Calculated properties

Within r2SCAN+rVV10, the reaction Zn-O + H2 → Zn-H + H-O of one molecule with one Zn-O bond in glassy Zn2SiO4 (one reaction site selected for a low transition state, bond length 3.36 Å, 3 O on the attacked Zn, 1 Si and 2 Zn on the leaving O, angles to that bond at O of 65°, 113° and 139°) (remark: a learned potential made the glass; other bonds change too; reducing the cations instead may be far more favourable; the attacked bond doesn't fully break; a higher saddle may lie on the way; counted from a lower form of the glass) is found to have a zero-point correction to E_TS, with the free gas and the empty glass as reference of 0.09 eV.
A defect pair of a substitutional Nb impurity at the Zr site and a missing Zr atom (NbZr–VZr) in monoclinic zirconium(IV) oxide (space group P21/c) (most stable geometry for each charge state) was studied in r2SCAN (remark: its two charges lie on unlike sites or axes; not checked against measurements), where its E(4-/3-) - E_VBM equals 4.04 eV, its shift per unit pressure of the (-3/-4) defect level measured from the valence band edge, E_T − E_V equals 33 meV/GPa and its pressure coefficient of the energy separation from the (-3/-4) level up to the CBM equals -32 meV/GPa.